DFT results

Within r2SCAN+rVV10, ordered Ta0.5Nb0.5S2 (P-6m2, #187) is found to have a σ_abs/V for a small spherical nanoparticle in water at λ = 400–700 nm of 5.6 μm²/μm³ and a σ_abs/V for a small spherical nanoparticle in water at λ = 700–1350 nm of 2.2 μm²/μm³.

Within r2SCAN+rVV10, Cs3PbHg2Cl9 (P-3m1) is found to have a ΔE_f of -1.6 eV/atom.

Within r2SCAN, BaCuAlP2 (Cmme, #67) is found to have a r2SCAN gap without SOC of 0.44 eV.

LiMo3O4(PO4)3 (P-1) was studied in r2SCAN+U, where its electron DOS mass m_de equals 7.6 mₑ, its effective conduction band density of states (300 K) equals 5.2e+20 cm^-3, its energy distance to the next-lowest conduction band with the same spin orientation equals 0.00 eV, its energy offset to the CBM of the other spin channel equals 0.01 eV, its hole mass equals 5.9 mₑ and its effective hole mass for density of states calculations equals 5.2 mₑ.